DFT results

Formula; Symmetry; Case; Method; Remark; Result
ZrTiMo2C4; C2/m; -; v2-sregTM; -; DOS within ~0.2 eV of EF 0.329 states/eV per atom
TaAuAl (1 0 0) surface; P4/nmm; t_film = 8.5 Å; hybrid DFT (HSE06); -; DOS within ~0.2 eV of EF 0.442 states/eV per atom
TiMn2Sb (1 1 0) surface; Fm-3m; t_film = 4.2 Å; BEEF-vdW; doubtful; "DOS within ~0.2 eV of EF 0.760 states/eV per atom; near-EF spin polarization -3.65 %; max. atomic spin moment ms 2.152 μB"
La3ZnIn2; P4/mmm; (110) surface, 10.6 Å film; DFT (r2SCAN); -; DOS within ~0.2 eV of EF 0.744 states/eV per atom
Au5Cu (1 0 0) surface; Cmmm; t_film = 9.8 Å; hybrid DFT (HSE06); doubtful; DOS within ~0.2 eV of EF 0.261 states/eV per atom
Z-phase NbCrN (1 0 1) surface; -; t_film = 8.3 Å; HISS; -; DOS within ~0.2 eV of EF 0.299 states/eV per atom
Ca2In2Bi3; -; film with its surfaces parallel to the (001) planes, approximately 10 Å in thickness, {0001}-oriented with respect to the parent hexagonal axes; mBEEF; -; DOS within ~0.2 eV of EF 0.437 states/eV per atom
SrYGa4; I-4m2; -; hybrid DFT (HSE06); -; DOS within ~0.2 eV of EF 0.455 states/eV per atom
MoRhCo2 (11-20) surface; P3m1; t_film = 6.6 Å; DFT (r2SCAN); -; "DOS within ~0.2 eV of EF 0.982 states/eV per atom; near-EF spin polarization -31.13 %; max. atomic spin moment ms 2.171 μB"
Zn2Al3 (11-20) surface; P-3m1; t_film = 9.8 Å; rMS-RPBEl; -; DOS within ~0.2 eV of EF 0.391 states/eV per atom
Cs2TcF6 (11-20) surface; P-3m1; t_film = 12.4 Å; HSE12s; doubtful: the average over energy may be far from the value at the Fermi level itself, and can even change the other way; DOS within ~0.2 eV of EF 0.615 states/eV per atom
CaY3 (11-20) surface; P-6m2; t_film = 7.2 Å; DFT (PBEsol); -; DOS within ~0.2 eV of EF 1.958 states/eV per atom
Sn3Se4 (0 0 1) surface; C2/m; t_film = 18.6 Å; TM; -; DOS within ~0.2 eV of EF 0.371 states/eV per atom
Co2AgCu2Al5; Cm; -; HSE12s; -; DOS within ~0.2 eV of EF 0.235 states/eV per atom
AgCu9; C2/m; (100) surface, 12.1 Å film; DFT (PBEsol); -; DOS within ~0.2 eV of EF 0.328 states/eV per atom
NbIr3 (0001) surface; P6_3/mmc; t_film = 8.9 Å; HSEsol; -; DOS within ~0.2 eV of EF 0.483 states/eV per atom